1. ZrO2(-111) (monoclinic, clean surface), ordered monolayer of the thiol C11H24S (R-SH → RS* + H*, R = undecyl, H* on a surface anion), packing density 2.25 molecules/nm², 1 per supercell: rev-vdW-DF2 (remark: this kind of calculation missed its lab check; such tilts were far too large) chain tilt θ_t away from the perpendicular to the surface 67 °
2. bare Mo(110) surface, ordered monolayer of the thiol C11H24OS (R-SH → RS* + ½ H2, R = 11-hydroxyundecyl), packing density 4.77 molecules/nm², 1 per supercell: rev-vdW-DF2 (remark: this kind of calculation missed its lab check; such tilts were far too large) chain tilt θ_t away from the perpendicular to the surface 35 °
3. bare Rh(111) surface, ordered monolayer of the phosphonic acid C12H27O3P (R-PO(OH)2 → RPO3H* + ½ H2, R = dodecyl), packing density 4.02 molecules/nm², 1 per supercell: rev-vdW-DF2 (remark: this kind of calculation missed its lab check; such tilts were far too large) chain tilt θ_t away from the perpendicular to the surface 46 °
4. bare Ir(111), ordered monolayer of the phosphonic acid C8H19O3P (R-PO(OH)2 → RPO3H* + ½ H2, R = octyl), 5.24 molecules per nm², 1 per cell: rev-vdW-DF2 (remark: this kind of calculation missed its lab check; such tilts were far too large) chain tilt θ_t away from the perpendicular to the surface 20 °
5. bare α-Al2O3(0001), ordered monolayer of the carboxylic acid C13H10O2 (R-COOH → RCOO* + H*, R = biphenyl-4-yl, H* on a surface anion), 2.56 molecules per nm², 1 per cell: rev-vdW-DF2 (remark: this kind of calculation missed its lab check; such tilts were far too large) chain tilt θ_t away from the perpendicular to the surface 47 °
6. bare Cu(100) surface, ordered monolayer of the carboxylic acid C5H10O2 (R-COOH → RCOO* + ½ H2, R = butyl), packing density 3.94 molecules/nm², 1 per supercell: rev-vdW-DF2 (remark: this kind of calculation missed its lab check; such tilts were far too large) chain tilt θ_t away from the perpendicular to the surface 57 °
7. bare W(110) surface, ordered monolayer of the thiol C10H5F17S (R-SH → RS* + ½ H2, R = 1H,1H,2H,2H-perfluorodecyl), packing density 3.54 molecules/nm², 1 per supercell: rev-vdW-DF2 (remark: this kind of calculation missed its lab check; such tilts were far too large) chain tilt θ_t away from the perpendicular to the surface 31 °
8. clean (101) facet of anatase-phase TiO2, ordered monolayer of the amine C12H27N (R-NH2 → RNH2*, R = dodecyl), packing density 2.58 molecules/nm², 1 per supercell: rev-vdW-DF2 (remark: this kind of calculation missed its lab check; such tilts were far too large) chain tilt θ_t away from the perpendicular to the surface 63 °
9. clean TiN(100) surface, ordered monolayer of the carboxylic acid C13H10O2 (R-COOH → RCOO* + ½ H2, R = biphenyl-4-yl), packing density 3.74 molecules/nm², 1 per supercell: rev-vdW-DF2 (remark: this kind of calculation missed its lab check; such tilts were far too large) chain tilt θ_t away from the perpendicular to the surface 24 °
10. bare Co(0001) surface, ordered monolayer of the phosphonic acid C4H11O3P (R-PO(OH)2 → RPO3H* + ½ H2, R = butyl), packing density 3.17 molecules/nm², 1 per supercell: rev-vdW-DF2 (remark: this kind of calculation missed its lab check; such tilts were far too large) chain tilt θ_t away from the perpendicular to the surface 79 °
11. clean Cu2O(111) surface, ordered monolayer of the thiol C8H18S (R-SH → RS* + H*, R = octyl, H* on a surface anion), packing density 3.23 molecules/nm², 1 per supercell: rev-vdW-DF2 (remark: this kind of calculation missed its lab check; such tilts were far too large; a non-stoichiometric surface may be more stable; includes a rearrangement of the surface) chain tilt θ_t away from the perpendicular to the surface 50 °
12. HfO2(001) (monoclinic, clean surface), ordered monolayer of the sulfonic acid C18H38O3S (R-SO3H → RSO3* + H*, R = octadecyl, H* on a surface anion), packing density 3.79 molecules/nm², 1 per supercell: rev-vdW-DF2 (remark: this kind of calculation missed its lab check; such tilts were far too large) chain tilt θ_t away from the perpendicular to the surface 49 °
13. bare Ru(0001) surface, ordered monolayer of the carboxylic acid C11H5F17O2 (R-COOH → RCOO* + ½ H2, R = 1H,1H,2H,2H-perfluorodecyl), packing density 2.27 molecules/nm², 1 per supercell: rev-vdW-DF2 (remark: this kind of calculation missed its lab check; such tilts were far too large) chain tilt θ_t away from the perpendicular to the surface 57 °
14. WO3(001) (monoclinic, clean surface), ordered monolayer of the alcohol C8H18O (R-OH → RO* + H*, R = octyl, H* on a surface anion), packing density 1.84 molecules/nm², 1 per supercell: rev-vdW-DF2 (remark: this kind of calculation missed its lab check; such tilts were far too large; protons moved, so the layer isn't quite the equation's product) chain tilt θ_t away from the perpendicular to the surface 76 °
15. bare Au(111) surface, ordered monolayer of the phosphonic acid C18H39O3P (R-PO(OH)2 → RPO3H* + ½ H2, R = octadecyl), packing density 3.43 molecules/nm², 1 per supercell: rev-vdW-DF2 (remark: this kind of calculation missed its lab check; such tilts were far too large; without the herringbone reconstruction) chain tilt θ_t away from the perpendicular to the surface 52 °
16. bare rutile SnO2(110), ordered monolayer of the phosphonic acid C18H39O3P (R-PO(OH)2 → RPO3H* + H*, R = octadecyl, H* on a surface anion), packing density 2.33 molecules/nm², 1 per supercell: rev-vdW-DF2 (remark: this kind of calculation missed its lab check; sensitive to the slab's thickness; such tilts were far too large; protons moved, so the layer isn't quite the equation's product) chain tilt θ_t away from the perpendicular to the surface 66 °